Simulation summary

| Crystal | Space group | Theory | Result |
|---|---|---|---|
| Ge3 Pt1 Sc4 | Pmm2, #25 | r²SCAN | 4p orbital population per Ge atom (occupied states) 3.2; centroid of the occupied Ge 4p PDOS (E_F = 0) -2.92 eV |
| DyBCO (Ba2DyCu3O7) | - | r²SCAN | ρλ along the worst axis 649 ×10⁻¹⁶ Ω m² |
| Ag1 Si4 Zr4 | C2/m, #12 | r²SCAN | ε″ (interband, 0.5 eV) 27; ε″ (interband, 0.75 eV) 33; ε″ (interband, 1 eV) 34; ε″ (interband, 1.25 eV) 30; ε″ (interband, 1.5 eV) 25; ε″ (interband, 2 eV) 18 |
| Ge2 Na6 S7 | C2/c, #15 | HSE06 | theoretical band gap 3.67 eV |